First-principles data

Formula; Space group; System; Theory; Result
InAlS3; P63/mmc; -1% axial strain in the [11-20] direction; SevenNet-l3i5 (machine-learned potential); "E_strain 0.367 meV per atom; uniaxial stress (tension positive) -0.563 GPa"
ZrTi3O8; Pm; -1% axial strain in the [100] direction; PET-OMat-S (machine-learned potential); "E_strain 0.242 meV per atom; uniaxial stress (tension positive) -0.373 GPa"
La3Ag3Si2Ge; P-6; -0.5% (0001) biaxial strain; PBEsol; "E_strain 0.470 meV per atom; mean in-plane stress σ∥ (positive = tensile) -0.552 GPa"
CoNi5O6; P-3m1; (0001) in-plane biaxial strain of +2.4%, no out-of-plane cell relaxation; PET-OMat-S (machine-learned potential); "E_strain 13.83 meV per atom; mean in-plane stress σ∥ (positive = tensile) 9.319 GPa"
InGa5As6; P3m1; [0001] axis strained by -3%, remaining dimensions unchanged; PBEsol; "E_strain 9.401 meV per atom; uniaxial stress (tension positive) -4.521 GPa"
Sr2PbO4; Pbam; -1.5% uniaxial strain along [100]; PET-OMat-S (machine-learned potential); "E_strain 1.512 meV per atom; uniaxial stress (tension positive) -2.018 GPa"
FeCoB; Fmmm; +1.6% (100) biaxial strain; MACE-MPA-0 (machine-learned potential); "E_strain 6.276 meV per atom; mean in-plane stress σ∥ (positive = tensile) 6.854 GPa"
MgCo2Sn2S2; C2/m; -1.5% (001) biaxial strain; PET-OMat-S (machine-learned potential); "E_strain 2.592 meV per atom; mean in-plane stress σ∥ (positive = tensile) -1.597 GPa"
2H-tin disulfide; -; +2% (0001) biaxial strain; r²SCAN+D3(BJ); "E_strain 8.644 meV per atom; mean in-plane stress σ∥ (positive = tensile) 3.006 GPa"
Ge5SiN8; F-43m; +4.5% uniaxial strain along [111], other dimensions held; PBEsol; "E_strain 31.71 meV per atom; uniaxial stress (tension positive) 22.52 GPa"
titanium; Fm-3m; +0.8% axial strain in the [110] direction; GFN1-xTB (tight binding); "E_strain 0.762 meV per atom; uniaxial stress (tension positive) 1.333 GPa"
AgAl; P-6m2; (0001) in-plane biaxial strain of +2%, no out-of-plane cell relaxation; SevenNet-0 (machine-learned potential); "E_strain 7.149 meV per atom; mean in-plane stress σ∥ (positive = tensile) 3.206 GPa"